First-principles data

According to B3LYP-D4/C-PCM with 12 explicit outer waters, the Ag(CN)₄³⁻ ion in water solution (tetrahedral, singlet, ligand bound by 4 C; ligand, in any protonation state: cyanide) has a mean bond length from Ag to the ligand's C of 2.244 Å, a number of hydrogen bonds donated to the outer waters of 0.00 and a number of hydrogen bonds accepted from the outer waters of 10.